{"compound": "α-cristobalite SiO2(101) with 4.9 Q³ silanols/nm²", "system": "O atom (in C4H12NO3Si; bonded to 2 O) of the adsorbed product of the step O-SiMe2(NMe2)* + O3 → O-SiMe(NMe2)(OOOMe)* (earlier: SiMe2(NMe2)2 binds at O-H and loses NMe2 as HNMe2), adsorbate coverage of 0.61 per nm²", "method": "PBEsol ΔSCF on r²SCAN+rVV10 geometries", "remark": "its lab check passed, but had no case like this; the product may have lower forms; less sure, as electrons probably drifted into a level that the hole pulls down", "BE(O 1s) relative to E_vac of the surface prior to adsorption (single-line experimental calibration) [eV]": 539.98, "O 1s relative binding energy (substrate line set to zero) [eV]": 2.04}
{"compound": "C", "space_group": "Fd-3m", "system": "Cr on C's site, charge -1, 1 unpaired electron, no free-carrier scattering, 1e20 defects/cm³", "method": "r²SCAN + T-matrix and Boltzmann transport", "remark": "this method missed its lab check on dopants that give free carriers; leaves out scattering by the defect's spin or reorientation; rough, as its electronic state depends on the k-points", "lattice thermal conductivity at 300 K with a boundary scattering length of 20 nm [W/mK]": 61.6, "lattice thermal conductivity at 300 K with a boundary scattering length of 100 nm [W/mK]": 162, "lattice thermal conductivity at 300 K with a boundary scattering length of 1000 nm [W/mK]": 303}
{"compound": "monoclinic zirconium oxide", "system": "Mg_Zr-Mg_Zr complex, charge -2, atom: O with 1 O at 1.49 Å, 1 Mg at 2.04 Å and 1 Zr at 2.23 Å, 2.0 Å from the defect", "method": "r²SCAN ΔSCF", "remark": "such values missed their lab check", "ΔE_B(O 1s) relative to the same site in the perfect lattice [eV]": 1.87, "ΔE_B(O 1s) relative to the perfect-crystal O site average [eV]": 1.64, "O 1s BE shift due to initial-state effects, relative to the same lattice site in the pristine bulk [eV]": 1.55, "final-state term of the O 1s CLS (referenced to the equivalent site in the defect-free bulk) [eV]": 0.32}
{"compound": "bare Si(111)-2×2 with adatoms", "system": "band of the wag of PH2 bonded to Si (one mode per cell) at the reacting site after the step PH3(g) → PH2* + H* (at an adatom and the nearest rest atom (bare Si and bare Si)), lateral cell size 1.5 nm²", "method": "r²SCAN+rVV10", "remark": "not checked against measurements; the product may have lower forms", "infrared intensity per cell for polarization perpendicular to the surface [km/mol]": 0.0}
{"compound": "amorphous In-Ga oxide (In:Ga = 1:5)", "system": "O atom (bonded to 3 Ga; 3.80 Å from the defect) at an O vacancy with two H 3.9 and 4.1 Å away (charge 0; as two H on metals; the missing O was bonded to 3 Ga; the metals nearest to the vacant site are Ga at 2.1 Å, Ga at 2.1 Å, Ga at 2.8 Å, Ga at 2.9 Å and Ga at 2.9 Å)", "method": "HSE06 on r²SCAN geometries", "remark": "such values missed their lab check; a learned potential made the glass; includes a lasting rearrangement of the glass", "¹⁷O quadrupolar coupling constant C_Q [MHz]": 6.14}
{"compound": "gaseous GaMeBr", "system": "name: bromo(methyl)gallium", "method": "G0W0@ωB97X-D3(BJ)//ωB97X-D3(BJ)", "remark": "not checked against measurements", "electron binding energy of occupied level 7, numbered downward from the highest with degenerate levels taken together [eV]": 13.7, "electron binding energy of occupied level 8, numbered downward from the highest with degenerate levels taken together [eV]": 14.5, "electron binding energy of occupied level 9, numbered downward from the highest with degenerate levels taken together [eV]": 14.6, "electron binding energy of occupied level 10, numbered downward from the highest with degenerate levels taken together [eV]": 22.6, "electron binding energy of occupied level 11, numbered downward from the highest with degenerate levels taken together [eV]": 23.4, "electron binding energy of occupied level 12, numbered downward from the highest with degenerate levels taken together [eV]": 26.7}
{"compound": "short-circuited W(110)/Hf0.5Zr0.5O2(001)/W(110) capacitor with a polar Pca2_1 film", "system": "8 cation planes thick, ordered alloy, bcc W strained to fit the film, abrupt single-domain model, polarization counted from cubic fluorite, with Mg in place of all the outermost cations and 1 O removed for each outermost cation at its top interface, polarized toward the top interface, at the interface that the polarization points away from", "method": "r²SCAN+rVV10", "remark": "not checked against measurements; the film became distorted at an interface", "areal number density of film O to electrode W contacts [per nm²]": 18.9, "minimum O(film)–W(electrode) interatomic distance d_min [angstrom]": 2.06, "average contact length d_avg from oxygen in the film to tungsten in the electrode [angstrom]": 2.17, "areal number density of film Zr to electrode W contacts [per nm²]": 13.9, "minimum Zr(film)–W(electrode) interatomic distance d_min [angstrom]": 2.95, "average contact length d_avg from zirconium in the film to tungsten in the electrode [angstrom]": 3.42}
{"compound": "6-atom Sn cluster on the β-Si3N4(10-10) surface terminated by 4.5 NH2 and 4.5 NH per nm²", "system": "most stable configuration found, no reaction with the surface", "method": "r²SCAN+rVV10", "remark": "this method missed its lab check", "average binding energy per atom of the supported cluster, free-atom reference (positive = bound) [eV]": 2.87, "fragmentation energy into adsorbed clusters of 4 and 2 atoms [eV]": 2.50, "fragmentation energy into adsorbed clusters of 3 and 3 atoms [eV]": 3.69}
{"compound": "hexagonal lanthanum(III) oxide", "space_group": "P-3m1", "system": "C_O, charge 0, spin 1, on the O site with 6 La at a mean 2.73 Å, about C2h symmetry, nucleus: O with 4 La at 2.37 to 2.43 Å, 3.14 Å from the atom with the most spin, mean of 4 alike", "method": "HSE06", "¹⁷O isotropic hyperfine coupling constant [MHz]": -2.16, "axial component of the ¹⁷O hyperfine tensor, (A∥ − A_iso)/2 [MHz]": -1.53, "quadrupolar coupling constant χ of oxygen-17 [MHz]": -0.47, "η_Q": 0.14, "net spin within the atom's Voronoi cell [electrons]": 0.026, "atomic s spin population ρ_s (PAW sphere) [electrons]": 0.001}
{"compound": "Si2N2O", "system": "recoiling N atom, sinoite structure, axes c < b < a, bonded to 3 Si, 200-atom cell at 0 K, kicked along [0.24 -0.08 -1], 35° from pointing at a bonded neighbour, on a line that passes 1.0 Å from the Si atom 1.4 Å ahead, one trajectory after a recoil of 20.6 eV", "method": "r²SCAN molecular dynamics", "excess potential energy over the defect-free crystal at t = 2.67 fs [eV]": 3.56, "excess potential energy over the defect-free crystal at t = 4.02 fs [eV]": 7.17, "excess potential energy over the defect-free crystal at t = 5.46 fs [eV]": 8.82, "excess potential energy over the defect-free crystal at t = 7.99 fs [eV]": 7.07, "excess potential energy over the defect-free crystal at t = 11.83 fs [eV]": 9.30, "excess potential energy over the defect-free crystal at t = 17.1 fs [eV]": 13.27}
{"compound": "Nb7B4C4", "space_group": "Immm", "system": "crystal structure from r²SCAN, cell edges a, b, c in order of increasing length", "method": "PBEsol + Boltzmann transport with a constant relaxation time", "remark": "the same calculation in r2SCAN missed its lab check on Hall coefficients for a constant mean free path; so anisotropic that a polycrystal's value can lie far from the mean", "ordinary R_H (B ∥ a, B → 0, 295 K) [×10⁻¹⁰ m³/C]": -6.17, "ordinary low-field Hall coefficient R_H for B ∥ b at 295 K (negative for electrons) [×10⁻¹⁰ m³/C]": -6.33, "low-field ordinary Hall coefficient R_H at 295 K for B ∥ c [×10⁻¹⁰ m³/C]": -4.27, "directionally averaged low-field Hall coefficient R_0 at T = 295 K [×10⁻¹⁰ m³/C]": -5.59}
{"compound": "amorphous In-Ga-Zn oxide (In:Ga:Zn = 1:1:2)", "system": "O atom (bonded to 3 In and 1 Zn; 3.67 Å from the defect) at interstitial H (charge +1; as a hydroxyl; nearest metals In at 2.7 Å, In at 2.8 Å, Zn at 2.9 Å, Zn at 2.9 Å and Ga at 3.1 Å)", "method": "r2SCAN", "remark": "not checked against measurements; a learned potential made the glass; without the cell's charged background, about 0.2 eV higher per unit of positive charge; with the core hole its sign may differ", "O 1s binding energy shift without final-state effects, relative to the O average in the defect-free film [eV]": -0.29, "O 1s binding energy shift without final-state effects, relative to the same atom in the absence of the defect [eV]": -0.06}
{"compound": "monoclinic hafnium dioxide", "system": "Sr_Hf-Ba_Hf complex, charge -2, on the O site with 3 Hf at 2.04 to 2.14 Å, atom: Ba with 8 O at 2.35 to 3.29 Å, part of the defect", "method": "PBEsol ΔSCF on r²SCAN geometries", "remark": "such values missed their lab check, which had only other elements", "Ba 3d core-level binding energy shift relative to substitutional Ba on the Hf site in charge state -2 [eV]": 1.12}
{"compound": "•Si≡Si3 defect near the HfO2/Si(001) interface", "system": "0.7 Å into the Si from interface 2, the lower (001) face of Si against HfO2, total charge 0, reaction: Si• + H2O → Si-OH + H", "method": "RPBE + transition-state theory with a kT/h prefactor", "remark": "one path at one site in one model; the bonds that change differ from those named; the released atom ends up bonded, not free; only one step of a longer route, starting from an intermediate; not checked against measurements", "log10 of the backward rate constant in s⁻¹, including ZPE correction, at 125 °C": -5.9, "log10 of the backward rate constant in s⁻¹, including ZPE correction, at 400 °C": 2.0}
{"compound": "reaction cyclo[CH2CH2CHCHCH]* → CpH* + H* on Al/Cu-terminated η2-CuAl(001) (axes b < c < a)", "method": "harmonic transition-state theory on optB88-vdW//rev-vdW-DF2", "remark": "the same calculation in rev-vdW-DF2 missed its lab check on barriers", "log10 k_fwd (s⁻¹) at 200 °C": 2.3, "log10 k_fwd (s⁻¹) at 300 °C": 4.2, "log10 k_fwd (s⁻¹) at 400 °C": 5.6, "log10 k_b (s⁻¹ per site, unit coverages) at 300 °C": 4.1}
{"compound": "Pca2_1 Hf0.5Zr0.5O2 (011) slab in vacuum (8 cation layers)", "system": "polar axis along c, alternating Hf and Zr planes, clean surfaces", "method": "r²SCAN+rVV10", "remark": "not checked against measurements; it may have no barrier to the lower form; only metastable; the k-mesh can miss a band edge", "ionization energy (IE) of the surface toward which the polarization points [eV]": 4.67, "ionisation potential at the negatively polarised face [eV]": 6.41, "P+ surface electron affinity [eV]": 1.79, "E_vac − E_CBM at the negative polar face [eV]": 3.53, "calculated band-gap energy (counting any surface states) [eV]": 2.88}
{"compound": "reaction Si3H8* → SiH3SiH2* + SiH3* on Ni-terminated δ-Ni2Si(100) (axes b < a < c) precovered with 2.9 PF3 per nm²", "system": "simulation cell of 1.05 nm² in the surface plane", "method": "RPBE//rev-vdW-DF2", "remark": "the layer rearranges into a higher form than its reference, and a lower one may exist; an adsorbate has partly split; it may split as it lands; the barrier may be too low, as DFT didn't follow the whole path", "intrinsic activation energy of the surface step, from the adsorbed reactant [eV]": 0.32}
{"compound": "cobalt metal", "space_group": "Fm-3m", "system": "Ar_i, ferromagnetic, other low-energy site, Ar kicks out a host Co atom and occupies its site, Ar coordinated by 13 Co, host Co displaced off lattice sites, 0.08 Å from the nearest ideal Co site", "method": "RPBE", "remark": "not checked against measurements; the small cell strains the interstitial, raising its energy", "relative site energy vs. the most stable RPBE site, Ar next to 4 Co, ZPE not included [eV]": 0.10}
{"compound": "hexagonal wurtzite CdS (P6₃mc) containing 5.5×10²⁰ Al per cm³ on Cd sites, 2.78% of them", "system": "periodic impurity array (q = 0), undoped r2SCAN+rVV10 latt. params., w/o SOC", "method": "r2SCAN", "remark": "not checked against measurements", "Fermi level position with respect to the conduction band edge (E_F − E_c) [eV]": 0.936}
{"compound": "the gas-phase dissociation Pt(OH)(Me-amd)⁺ → Pt(Me-amd)⁺ + OH", "system": "Me-amd: N,N'-dimethylacetamidinato", "method": "ωB97M-V//ωB97X-D3(BJ)", "remark": "not checked against measurements", "0 K dissociation energy [eV]": 2.90}
{"compound": "titanium disilicide", "space_group": "Fddd", "system": "free-standing (111) slab, 1.24 nm thick,, a < b < c setting, 20 atomic layers, Si-terminated on both faces with the cut 0.28 Å above the next Si layer, ordered N adlayer of 4.4 atoms/nm² on the top face, 300 K, current along [1-10]", "method": "PBEsol on rescaled r²SCAN geometries", "remark": "not checked against measurements; for the clean film: partly reconstructed from the ideal cut", "ballistic conductance ratio G/G_clean (same crystallographic direction)": 0.859}
{"compound": "oxidative addition reaction RuCl4 + H2O → RuH(OH)Cl4 in the gas phase", "method": "transition-state theory with Eckart tunneling on r²SCAN-D4//ωB97X-D3(BJ)", "remark": "the same calculation in ωB97M-V missed its lab check on rates; a ground state's spin is unsure; spin-contaminated; needs a change of spin, so may be far slower; may be far slower at low pressure; a path in another spin may be far faster", "log10 of the high-pressure-limit rate constant (cm³ molecule⁻¹ s⁻¹) for the triplet pathway at 100 °C": -39.9, "log10 of the high-pressure-limit rate constant (cm³ molecule⁻¹ s⁻¹) for the triplet pathway at 200 °C": -33.8, "log10 of the high-pressure-limit rate constant (cm³ molecule⁻¹ s⁻¹) for the triplet pathway at 300 °C": -29.7, "log10 of the high-pressure-limit rate constant (cm³ molecule⁻¹ s⁻¹) for the triplet pathway at 400 °C": -26.9}
{"compound": "anatase TiO2 (I41/amd) doped with H on 3.12% of the O sites (1.8×10²¹ cm⁻³)", "system": "periodically repeated neutral dopants, lattice constants fixed at the undoped r2SCAN values, no SOC", "method": "r2SCAN", "remark": "not checked against measurements", "dopant-induced VB edge shift (host-core reference) [eV]": -0.097, "remaining spectral weight at the top of the valence band [%]": 89, "atom-projected weight of H at the valence band edge E_V [%]": 0.1, "ΔE_CBM (doped minus undoped, host cores aligned) [eV]": 0.070, "spectral weight retained by the conduction band edge [%]": 98, "H character at the bottom of the conduction band [%]": 0.0}
{"compound": "cyclopentadienyl detachment step on Al–Ru-terminated RuAl(110) (Al(CH3CH(CH2)CH3)2(Cp)* → Al(CH3CH(CH2)CH3)2* + (Cp)*)", "method": "optB88-vdW//rev-vdW-DF2", "remark": "this method puts whole depositions too far uphill; an adsorbate's ring lies on the surface, and has nearly left its metal", "ΔE_rxn (species adsorbed separately) [eV]": -0.24}